reduced-density amorphous InGaZnO4 (ρ = 5.24 g cm⁻³), Zn atom (bonded to 4 O; 3.43 Å from the defect) at an O vacancy holding two H (charge +2; as one H on metal and a hydroxyl; the missing O was bonded to 2 Ga and 1 Zn; nearest metals Ga at 1.7 Å, Ga at 1.9 Å, In at 4.0 Å, Ga at 4.0 Å and Zn at 4.2 Å) by r2SCAN (remark: not checked against measurements; a learned potential made the glass; without the cell's charged background, about 0.2 eV higher per unit of positive charge; with the core hole its sign may differ) => initial-state Zn 1s binding energy relative to the average for zinc in the defect-free film -0.06 eV, initial-state ΔBE(Zn 1s) vs. the same atom without the defect 0.03 eV
In-Ga-Zn oxide (amorphous, 5:1:6 metal atomic ratio), Zn atom (bonded to 4 O; to 5 O without the defect; 2.31 Å from the defect) at interstitial H (charge -1; as a hydroxyl; nearest metals Zn at 2.3 Å, Zn at 2.4 Å, In at 2.7 Å, In at 2.7 Å and In at 3.1 Å) by r2SCAN (remark: not checked against measurements; a learned potential made the glass; metals trap two of the electrons, and in HSE06 such forms are almost never as stable as charge +1; includes a lasting rearrangement of the glass; without the cell's charged background, about 0.2 eV higher per unit of positive charge; with the core hole its sign may differ) => initial-state Zn 1s binding energy relative to the average for zinc in the defect-free film -0.19 eV, initial-state ΔBE(Zn 1s) vs. the same atom without the defect -0.10 eV